When InGa2AlSb4 (indium gallium aluminum antimonide) in Pmm2, orthorhombic is calculated with DFT (PBEsol), the calculated lowest direct bandgap is 0.147 eV.
We ran MACE-MPA-0 (machine-learned potential) on TaNb2Si6 (tantalum niobium silicide) in C222, orthorhombic and found that its average volume per atom is 14.6 Å3/atom.
When Ni5Sn intermetallic in Cmmm, orthorhombic is calculated with DFT (r2SCAN), the average volume per atom is 11.9 Å3/atom.
When CsF6NaSe in P312, trigonal (biaxially strained by +2% in the (0001) plane, cell otherwise fixed) is calculated with DFT (PBEsol) (remark: without LO-TO splitting), the highest optical phonon frequency at Γ is 513 cm-1.